Simulation summary

gas-phase dissociative ionization e⁻ + MoO2EtCl → MoO2Et + Cl⁺ + 2 e⁻ by ωB97M-V//ωB97X-D3(BJ) (remark: not checked against measurements) => thermochemical threshold E$_{th}$(0 K) 17.21 eV
e + CdF$_2$ → F + CdF+ + 2e (dissociative ionization, gas phase) by B2GP-PLYP-D3(BJ)//ωB97X-D3(BJ) (remark: not checked against measurements) => thermochemical threshold E$_{th}$(0 K) 13.43 eV